## diffusion of the pair of substitutional Cl and a vacancy on Si sites along the (211) twin boundary in C11b MoSi2
PBEsol results
remark: not checked against measurements
segregation energy from the same defect in bulk MoSi2 (negative if bound): -1.83 eV